{"compound": "trigonal scandium zirconium sulfide Sc4Zr9S24", "space_group": "#162", "method": "r2SCAN+rVV10", "shear modulus G [GPa]": 26, "E-modulus [GPa]": 64}
{"compound": "orthorhombic Ag6BiO11C", "space_group": "#44", "method": "r2SCAN+rVV10", "shear modulus G [GPa]": 30, "E-modulus [GPa]": 83}
{"compound": "rhombohedral TlIn3B4O12", "space_group": "#167", "method": "r2SCAN+rVV10", "shear modulus G [GPa]": 70, "E-modulus [GPa]": 184}
{"compound": "CeSi", "space_group": "Cmcm", "method": "DFT (r2SCAN)", "shear modulus G [GPa]": 43, "E-modulus [GPa]": 105}
{"compound": "orthorhombic Ti5SiSb3", "space_group": "#63", "method": "DFT (r2SCAN)", "shear modulus G [GPa]": 56, "E-modulus [GPa]": 145}
{"compound": "triclinic Zr5Sc2GeSe14", "space_group": "#2", "method": "DFT (r2SCAN)", "shear modulus G [GPa]": 22, "E-modulus [GPa]": 53}
{"compound": "RbMo26Bi4", "space_group": "P4/mmm", "method": "DFT (r2SCAN)", "shear modulus G [GPa]": 54, "E-modulus [GPa]": 138}
{"compound": "tetragonal Zr-Pd compound ZrPd2", "space_group": "#139", "method": "DFT (r2SCAN)", "shear modulus G [GPa]": 31, "E-modulus [GPa]": 87}
{"compound": "tetragonal magnesium manganese oxide Mg4MnO5", "space_group": "#87", "method": "r2SCAN+U", "shear modulus G [GPa]": 116, "E-modulus [GPa]": 281}
{"compound": "tetragonal zirconium nickel germanide ZrNi4Ge2", "space_group": "#136", "method": "DFT-LDA", "shear modulus G [GPa]": 80, "E-modulus [GPa]": 213}
{"compound": "orthorhombic rhodium orthophosphate", "space_group": "#63", "method": "DFT (r2SCAN)", "shear modulus G [GPa]": 82, "E-modulus [GPa]": 207}
{"compound": "monoclinic thorium titanate", "space_group": "#12", "method": "r2SCAN+rVV10", "shear modulus G [GPa]": 70, "E-modulus [GPa]": 183}
{"compound": "LiAlS2", "space_group": "P-4m2", "method": "r2SCAN+rVV10", "shear modulus G [GPa]": 24, "E-modulus [GPa]": 64}
{"compound": "rhombohedral MnSnB2O6", "space_group": "#148", "method": "r2SCAN+U", "shear modulus G [GPa]": 73, "E-modulus [GPa]": 189}
{"compound": "cubic nickel aluminum silicide Ni2AlSi3", "space_group": "#224", "method": "DFT (r2SCAN)", "shear modulus G [GPa]": 86, "E-modulus [GPa]": 220}
{"compound": "triclinic tantalum tungsten nitride Ta35WN18", "space_group": "#1", "method": "DFT (r2SCAN)", "shear modulus G [GPa]": 142, "E-modulus [GPa]": 367}